Computed values

Task: estimate the HSE06 result for the (10-10) surface of Ge3Si (P63mc) (13.7 Å film, hydrogen-capped).
Answer: calculated band gap 1.35 eV

Task: estimate the HSE06@PBE result for the (010) surface of InGaAlAs3 (Imm2) (4.2 Å film).
Answer: calculated band gap 2.02 eV

As measured, bulk CdP4 (monoclinic, P21/c) has a band gap of 1.15 eV (polycrystal, thermal gap from electrical measurements, resistivity and Hall constant).
Q: What does HSE06 give for a (010)-oriented cadmium tetraphosphide surface (P2$_1$/c) (film 5.1 angstroms in thickness) (remark: doubtful: the cells may differ in a second way, such as a distortion that only some of them made, so their differences needn't come from the stated change)?
A: The calculated band gap is 0.67 eV.

As measured, bulk ZnO (wurtzite, P63mc) has a band gap of 3.37 eV (bulk).
Task: estimate the r²SCAN+D3(BJ) result for a (110)-oriented body-centered tetragonal zinc oxide surface (film 17.6 angstroms in thickness).
Answer: calculated band gap 1.34 eV